First-principles data

Within PBEsol, K substituting for Au at the Σ7 (321)[-111] symmetric tilt grain boundary in fcc Au (one K atom per 0.32 nm² of boundary, pulled along its normal at 0 K with the lateral lattice held, 44-site bicrystal 5.1 Å across at its narrowest with boundaries 12 Å apart) (remark: not checked against measurements; the boundary with K gave way in part first, so it may depend much on the loading steps; less sure, as a step didn't converge) is found to have a change in the ideal tensile strength from the clean boundary's of -39.9 %.